First-principles data

compound	space group	case	functional	theoretical band gap [eV]
Ga₃B₃As₂Sb₄	Cm, No. 8	-	PBEsol	0.00
Ti₂NbVO₈	Cm, No. 8	(001) plane strained biaxially by -2%	PBEsol	0.00